compound  space group  case  functional  remark  result
In2O3 (amorphous)  -  O atom (bonded to 4 In; 3.50 Å from the defect) (the higher in coupling of 2 such) at an O vacancy (charge +2; the missing O was bonded to 3 In; nearest metals In at 2.2 Å, In at 2.3 Å, In at 2.4 Å, In at 3.1 Å and In at 3.2 Å)  HSE06 on r2SCAN geometries  such values missed their lab check; a learned potential made the glass; the sign means little, as η is near 1  quadrupole coupling C_Q of ¹⁷O -1.91 MHz
amorphous indium gallium oxide with an atomic In:Ga ratio of 1:2  -  H atom (of a hydroxyl; nearest O at 0.994 and 1.71 Å; its O has Ga at 2.02 Å (which has 6 O), In at 2.26 Å (5 O), In at 2.35 Å (7 O)) at interstitial H (charge -1; as a hydroxyl; nearest metals Ga at 2.3 Å, Ga at 2.5 Å, In at 2.5 Å, Ga at 2.9 Å and In at 3.0 Å)  r2SCAN  such values missed their lab check, which had only other elements; a learned potential made the glass; metals trap two of the electrons, and in HSE06 such forms are almost never as stable as charge +1; includes a lasting rearrangement of the glass  quadrupole coupling C_Q of ²H 0.206 MHz; field-gradient asymmetry η 0.08
rutile TiO2  -  vanadium at the Ti position, total spin moment of 1 μB in the 0 charge state and 2 μB in the -1 charge state  HSE06  depends on the cell's size  transition level above valence band (0/-1) 2.18 eV; transition level below conduction band (0/-1) 1.24 eV
nitrogen on the oxygen site with added hydrogen near the interface of a-HfO2 on a-In2O3  -  depth in a-In2O3 = 2.3 Å, relative to interface 1  r2SCAN  one site in one model; a metastable level in HSE06; the glass itself may hold the carrier; the passivant doesn't stay bonded at the defect; includes a wider rearrangement of the stack; its depth differs with its charge; the same calculation in HSE06 missed its lab check  transition level above valence band of amorphous In2O3 (+2/+1) 0.92 eV
one Cr atom on free-standing pristine monolayer 1H-WSe2, at 4% biaxial tension  -  -  RPBE on r2SCAN+rVV10 geometries  the same calculation in r2SCAN+rVV10 missed its lab check  binding energy (at its deepest site, against the free atom, positive if bound) 0.80 eV
hydroxylated (0001) surface of α-Al2O3 with OH coverages of 5.1 nm⁻² (terminal) and 5.1 nm⁻² (bridging)  -  C atom (in C3H9Si; bonded to 3 H and Si; one of 3 alike) of the adsorbed product of the step O-H* + SiMe3(NMe2) → O-SiMe3* + HNMe2, coverage 0.73 × 10¹⁴ cm⁻²  r2SCAN ΔSCF on r2SCAN+rVV10 geometries  its lab check passed, but had no case like this; the product may have lower forms  core-level C 1s binding energy (from the vacuum level of the adsorbate-free surface, calibrated to one measured line) 289.27 eV
AlN  -  Hf at the Al position (Hf_{Al}), total spin moment of 0 μB in the +1 charge state and 1 μB in the 0 charge state  HSE06 + one-dimensional multiphonon theory  the carrier changes its orbital on the way; from an extrapolated curve; such values missed their lab check badly, and real capture can be far faster  direct multiphonon capture cross-section at 300 K (electron capture at charge +1) 6.2e-14 cm²; direct multiphonon capture cross-section at 150 K (electron capture at charge +1) 1.4e-13 cm²; direct multiphonon capture cross-section at 450 K (electron capture at charge +1) 3.7e-14 cm²; direct multiphonon capture coefficient at 300 K (electron capture at charge +1) 1.3e-06 cm³/s; activation energy of the capture cross-section near 300 K (electron capture at charge +1) -0.03 eV
amorphous indium gallium oxide with an atomic In:Ga ratio of 1:1  -  O atom (bonded to 1 In and 2 Ga; 3.53 Å from the defect) at an O vacancy (charge +2; the missing O was bonded to 2 In and 2 Ga; nearest metals Ga at 2.0 Å, Ga at 2.1 Å, In at 2.4 Å, In at 2.5 Å and Ga at 3.2 Å)  HSE06 on r2SCAN geometries  such values missed their lab check; a learned potential made the glass  quadrupole coupling C_Q of ¹⁷O 2.97 MHz
CH3 adsorbed on Al-terminated Al3Ti(110) precovered with 8.6 CH3 per nm²  -  cell cross-section 1.4 nm^2  rev-vdW-DF2  the surface itself rearranges; the layer rearranges into a lower form than its reference; an adsorbed state may be short-lived; the layer has a lower arrangement that the search missed; the layer is metastable  shortest bond from adsorbate C to surface Al 2.03 Å; C-H bond length within the adsorbate 1.10 Å
N_O defect in a-In-Zn-O (In/Zn = 1/2)  -  O site, host bond lengths O–Zn 1.94 Å, O–In 2.17 Å, O–In 2.17 Å, O–Zn 2.32 Å, Fermi energy at the conduction-band edge, μ referenced to ½N2 and ½O2  DD-PBE0  a learned potential made the glass; not checked against measurements, and a related check on crystals missed; one site in one model; includes a lasting rearrangement of the glass  formation energy (charge +1) 5.99 eV; formation energy (charge -1) 4.05 eV
amorphous In-Ga oxide (In:Ga = 1:5)  -  O atom (bonded to 4 Ga at 1.92 to 2.10 Å), defect-free, quenched sample 7  r2SCAN  such values missed their lab check; a learned potential made the glass  quadrupole coupling C_Q of ¹⁷O -2.89 MHz; field-gradient asymmetry η 0.66
polar orthorhombic HfO2  Pca21  Si–C complex (Si_{Hf}–C_{O}), q = -2, 4-coordinate O site, point group C1  HSE06 at r2SCAN's lattice  -  mean distance from Si to 2 O neighbours (for the defect's Si) 1.691 Å; bond length C-Si (at the defect) 1.850 Å